CrHfF6 in I4/mmm (spins alternating (101) planes) was studied in HSE06 (remark: doubtful: it includes the strain energy of another functional's geometry), where its energy relative to the FM-initialized state equals -2.74 meV per Cr atom. Within PBEsol, BaSrCrNbO6 in F-43m (no spin) is found to have an energy relative to the FM-initialized state of 881.6 meV per Cr atom. CrZr2NbN4 in I-4m2 (magnetic moments reversed on every other (001) plane) was studied in OFR2 (remark: doubtful: it includes the strain energy of another functional's geometry), where its energy relative to the FM-initialized state equals -32.65 meV per Cr atom. CrPd8 in I4/mmm (no spin) was studied in HSE06 (remark: doubtful: it includes the strain energy of another functional's geometry), where its energy relative to the FM-initialized state equals 2316 meV per Cr atom. Within WC, YLuCr2O8 in I-4m2 (magnetic moments reversed on every other (001) plane) (remark: doubtful: it includes the strain energy of another functional's geometry) is found to have an energy relative to the FM-initialized state of 36.69 meV per Cr atom. CrPt6Au in P4/mmm (magnetic moments reversed on every other (110) plane) was studied in r2SCAN (remark: doubtful), where its energy relative to the FM-initialized state equals -33.46 meV per Cr atom. CrPd3Au in C2/c (spins alternating (001) planes) was studied in r2SCAN (remark: doubtful: it includes the strain energy of another functional's geometry), where its energy relative to the FM-initialized state equals -112.9 meV per Cr atom. Cs2LiCrH6 in P-3m1 (spins alternating (0001) planes) was studied in vdW-DF2 (remark: doubtful: it includes the strain energy of another functional's geometry), where its energy relative to the FM-initialized state equals -0.12 meV per Cr atom. Within PBEsol+SOC, CrGeO3 in Pmma (magnetic moments reversed on every other (100) plane) (remark: doubtful: it includes the strain energy of another functional's geometry) is found to have an energy relative to the FM-initialized state of -44.61 meV per Cr atom. Nb3Cr5C4 in P4mm (magnetic moments reversed on every other (110) plane) was studied in optPBE-vdW (remark: doubtful: it includes the strain energy of another functional's geometry), where its energy relative to the FM-initialized state equals -1.75 meV per Cr atom. Within HISS, Sb2CrO2S3 in I4/mmm (magnetic moments reversed on every other (001) plane) (remark: doubtful: it includes the strain energy of another functional's geometry) is found to have an energy relative to the FM-initialized state of 8.22 meV per Cr atom. RaCrS2 in P4/nmm (magnetic moments reversed on every other (100) plane) was studied in HSE03 (remark: doubtful: it includes the strain energy of another functional's geometry), where its energy relative to the FM-initialized state equals -14.67 meV per Cr atom. CrPt3 in I4/mmm (NM calculation) was studied in r2SCAN (remark: doubtful: it includes the strain energy of another functional's geometry), where its energy relative to the FM-initialized state equals 1101 meV per Cr atom. Within WC, Sr2CrTaO6 in P4/mbm (spins alternating (100) planes) (remark: doubtful: it includes the strain energy of another functional's geometry) is found to have an energy relative to the FM-initialized state of -215.6 meV per Cr atom. Within HSEsol, CsRbMgCrH6 in P3m1 (magnetic moments reversed on every other (0001) plane) (remark: doubtful: it includes the strain energy of another functional's geometry) is found to have an energy relative to the FM-initialized state of -1.79 meV per Cr atom. double perovskite Sr2CrNbO6 (NM calculation) was studied in r2SCAN, where its energy relative to the FM-initialized state equals 2053 meV per Cr atom.